{"compound": "polar orthorhombic (Pca21) Hf0.5Zr0.5O2 with Al on 12.5% of the cation sites and F on 6.25% of the anion sites", "system": "unstressed, one Hf14Zr14Al4O60F4 SQS, uniform polarization inversion, SA-type oxygen displacement across the cation planes, Pbcm structure on the path", "method": "r2SCAN+rVV10", "remark": "this method missed its lab check; a more distorted form of the stress-free polar phase is lower; real films switch at far lower fields", "intrinsic coercive field from the maximum slope of the switching path, forward [MV/cm]": 20.0, "intrinsic switching field from the maximum slope of the energy path, backward [MV/cm]": 15.8}